Simulation summary

With HISS, we obtain for In3Pd12Sb (P4/mmm) a density of states within about 0.4 eV of the Fermi level of 0.322 states/eV per atom.

With r²SCAN, we obtain for TiIrRh2 (P4/mmm) a density of states within about 0.4 eV of the Fermi level of 0.795 states/eV per atom.

With HSE06, we obtain for iron monoboride (FeB) (Cmcm) a theoretical band gap of 0.00 eV. When FeB (Pnma) is measured, the band gap is 0 eV (a metal, no gap).

Calculations on the Pb3SSeTe (100) surface (C2/m) (d_slab = 6.5 Å) with MS-B86bl yield an ionization energy of 4.22 eV.

With r²SCAN, we obtain for a Ga-for-Si substitution in Ge3SiC4 (Pm) (site fraction 1/4) a lattice constant a of 4.626 Å, a lattice constant b of 2.860 Å, a lattice constant c of 7.491 Å, a mean distance from the doped site to its nearest neighbour of 2.058 Å and a change in volume per atom of 1.447 %.

Calculations on CdZn3Se8 (R-3) with MACE-MPA-0 (machine-learned potential) yield a bulk modulus of 55 GPa.

With LDA, we obtain for BiSc4Te3 (Cmmm) a volume of 24.2 Å³/atom.

With r²SCAN, we obtain for AgTi7C8 (Fmmm) (closely spaced dopants) a density of states within about 0.4 eV of the Fermi level of 0.256 states/eV per atom and an interaction energy of the pair (negative for attraction) of -0.090 eV.